Simulation summary

r²SCAN gives a technetium-on-ruthenium substitution (TcRu) in B20 ruthenium monosilicide (1-in-16 replacement) a unit-cell edge length a of 4.708 angstrom, a mean dopant–neighbour distance over the 13 closest atoms of 2.695 angstrom and a ΔV/V (per-atom volumes) of 0.175 %.
PET-OMAD-S (machine-learned potential) gives Y5Sc3As2P6 (R-3m, rhombohedral) a C44 of 74.70 GPa, a maximum zone-centre phonon frequency ω_max of the modelled cell of 333.4 cm-1, an excess enthalpy over a mechanical mixture of R-3m Y5Sc3As8 and R-3m Y5Sc3P8 of 1.448 meV atom⁻¹, a Hill-averaged Poisson ratio of 0.240, a vL (polycrystal) of 6.011 km s⁻¹ and a polycrystalline transverse sound velocity of 3.517 km s⁻¹.
PBEsol gives HgSnS (P3m1, trigonal) (remark: doubtful: it relaxed to a cell whose proportions differ from the given one's by over 8%) an enthalpy of formation of -0.24 eV atom⁻¹.
r2SCAN+D3(BJ)-ATM gives Rh substituting for Ge (4-fold site) in gamma-Ge3N4 (Fd-3m) (1 in 12) an energy of substitution of 3.90 eV.
HSE06 gives the (001) surface of BaCa2Sn (Cmcm) (9.0 Å film) a calculated band gap of 0.00 eV.
PET-OMAD-S (machine-learned potential) gives Nb2In5 (P4/mbm, tetragonal) an average volume per atom of 21.1 Å^3/atom.
PBEsol predicts that Mg3Y3PtCu2 (P-62m, hexagonal) has a reflectance at 589 nm of 67.02 %, an index of refraction n for 589 nm light of 1.640, an extinction coefficient κ (λ = 589 nm) of 3.594, an index of refraction n for 193 nm light of 0.922 and an extinction coefficient κ (λ = 193 nm) of 1.843.
PBEsol gives La substituting for Ca in Sr2CaCu2 (P4/mbm) (1 in 6) an energy of substitution of 0.35 eV.
PBEsol predicts that a slab model of the (110) surface of ScTiCo2 (film thickness ~8 Å) has a magnetic moment of 0.00 Bohr magnetons per atom.
TASK gives Ba2SrSb2 (P-3m1, trigonal) an effective mass of electrons of 0.41 m0.
vdW-DF-cx gives a neutral missing cadmium atom (VCd) (site 1 of 4) in Cd4SnS4Se (R3m, rhombohedral) (30-atom supercell) a DOS near EF (about ±0.4 eV) of 0.160 states/eV per atom.
SCAN+rVV10 predicts that a magnesium-on-titanium substitution (MgTi) (site 2 of 2) in Ta5Ti3C8 (C222, orthorhombic) (1-in-6 replacement) has a DOS near EF (about ±0.4 eV) of 0.261 states/eV per atom.
r²SCAN gives a (110)-oriented surface of V3Ag2 (I4/mmm, tetragonal) (4.2 Å thick film) a DOS near EF (about ±0.2 eV) of 1.010 states/eV per atom.
rev-vdW-DF2 gives HfTa2Pt2S10 (P-1) a DOS near EF (about ±0.4 eV) of 0.290 states/eV per atom.
rVV10 gives Cd substituting for As (site 1 of 3) in ScAs3S6 (P21/m) (1 in 12) an energy of substitution of -0.49 eV.
LDA gives Fe substituting for Bi (3-fold site) in laitakarite (Bi4Se3) (R-3m) (25% Fe) (remark: doubtful: the moment doesn't fit the electron count, so bands are partly filled on this k-mesh) a calculated highest occupied to lowest unoccupied eigenvalue gap of 0.000 eV.